At the r²SCAN + spin-orbit coupling level, KSe₃ [C2, no. 5] shows a SOC-induced valence-band spin splitting of 0.00 meV, a spin-splitting coefficient α_VB of 0.12 eV Å and a conduction band spin-splitting energy of 56 meV.
According to r²SCAN+U, Co3(P2O7)2 [P-1] has a stiffness coefficient c45 of -0.1 GPa, a stiffness coefficient c46 of 5.5 GPa and a stiffness coefficient c56 of -8.0 GPa.
At the r²SCAN level, AgCrTi₂ [P4/mmm, no. 123] shows a nearest-neighbour bond length d(Ti–Cr) of 2.66 angstrom and a nearest-neighbour bond length d(Ti–Ag) of 2.92 angstrom.
At the r²SCAN level, Ca2RhPtN [P4/mmm] shows a nearest-neighbour bond length d(Rh–N) of 1.86 angstrom, a nearest-neighbour bond length d(Ca–N) of 2.48 angstrom and a nearest-neighbour bond length d(Ca–Pt) of 3.10 angstrom.
According to r²SCAN+rVV10, HoNa₃Nd₂Se₆ [C2/m, no. 12] has a volume of 26.2 Å^3/atom.
At the r²SCAN+rVV10 level, SbSeY₂ [Pmmn, no. 59] shows a nearest-neighbour bond length d(Y–Se) of 2.91 angstrom and a nearest-neighbour bond length d(Y–Sb) of 2.99 angstrom.
According to r²SCAN, Ba₃In₃Pt [C2/m, no. 12] has a N(E_F) of 0.75 per eV per atom.
At the r²SCAN level, PtRh₃W [P1̄, no. 2] shows an average interband contribution to Im(ε) in the 800–2500 nm range of 87.